DFT results

Task: estimate the PBE+D3(BJ) result for Pt2Se6Ti (No. 164).
Answer: density of electronic states g(E) within roughly 0.2 eV on either side of the Fermi level 0.274 states/eV per atom

Task: estimate the RPBE result for InS (Pnma).
Answer: density of electronic states g(E) within roughly 0.2 eV on either side of the Fermi level 0.212 states/eV per atom

Task: estimate the DFT-PBEsol result for CoPt2Rh (No. 12) (uniaxial strain ε = -2% along [001]).
Answer: density of electronic states g(E) within roughly 0.2 eV on either side of the Fermi level 1.430 states/eV per atom, average vF 3.021 10⁵ m/s, spin polarization P close to the Fermi level -11.82 %, maximum local spin moment 1.955 Bohr magnetons, energy difference ΔE with respect to the unstrained lattice 5.861 meV atom⁻¹ and σ (uniaxial, tension positive) -6.958 GPa

Q: What does DFT-r2SCAN give for Al4Zn (No. 68) (remark: doubtful: the k-mesh, or the interpolation on it, may be too coarse)?
A: The density of electronic states g(E) within roughly 0.2 eV on either side of the Fermi level is 0.350 states/eV per atom.

Q: What does AM05 give for Ru (ruthenium) (No. 225)?
A: The density of electronic states g(E) within roughly 0.2 eV on either side of the Fermi level is 1.042 states/eV per atom, the average vF is 6.963 10⁵ m/s, the G_VRH is 202.7 GPa, the Young's modulus (Voigt–Reuss–Hill average) is 509.0 GPa, the elastic constant C11 is 521.4 GPa and the elastic constant C12 is 259.1 GPa.
Experiment gives Ru (P63/mmc) a Young's modulus of 431.49 GPa (polycrystal, 298 K). Experiment gives Ru (hcp, P63/mmc) a shear modulus of 170 GPa (298 K, annealed).

Q: What does PW91 give for Ge2HfPb (No. 115) (remark: doubtful)?
A: The density of electronic states g(E) within roughly 0.2 eV on either side of the Fermi level is 0.229 states/eV per atom.

Task: estimate the PW91 result for a sheet of TaVSe2S2.
Answer: density of electronic states g(E) within roughly 0.2 eV on either side of the Fermi level 0.485 states/eV per atom, spin polarization P close to the Fermi level 14.85 % and maximum local spin moment 0.939 Bohr magnetons

Q: What does DFT-r2SCAN give for AgAlPtRu (No. 216)?
A: The density of electronic states g(E) within roughly 0.2 eV on either side of the Fermi level is 0.852 states/eV per atom and the average vF is 3.786 10⁵ m/s.